First-principles data

r2SCAN run on hexagonal WO₃ (P6/mmm, #191) (remark: doubtful: it includes the strain energy of another functional's geometry) finished: relative energy vs. the P4/ncc polymorph = 38.75 meV/atom
PBE run on WSe₃ (P4̄2₁m, #113) (remark: doubtful: it includes the strain energy of another functional's geometry) finished: relative energy vs. the P4/ncc polymorph = 280.9 meV/atom
LDA run on WS₃ (Pm3̄m, #221) (remark: doubtful: it includes the strain energy of another functional's geometry) finished: relative energy vs. the P4/ncc polymorph = 314.6 meV/atom